Simulation summary

We ran r2SCAN on tin on a lattice site (SnHf) in Hf (P6_3/mmc, No. 194) and found that its magnetic moment of Sn is 0 μB, its relaxation volume is -2.1 Å³ and its shortest Sn-Hf distance is 3.12 Å.
When an added Sn atom in TaSi2 (P6_222, No. 180) (having taken the site of one Si, which it pushed off) is calculated with r2SCAN, the magnetic moment of Sn is 0 μB, the relaxation volume is 27.0 Å³, the shortest Sn-Si distance is 2.66 Å and the shortest Sn-Ta distance is 2.71 Å.
We ran r2SCAN on an added Sn atom in NbB2 (P6/mmm, No. 191) (having taken the site of one B, which it pushed off) and found that its magnetic moment of Sn is 0 μB, its relaxation volume is 31.1 Å³, its shortest Sn-B distance is 2.10 Å and its shortest Sn-Nb distance is 2.65 Å.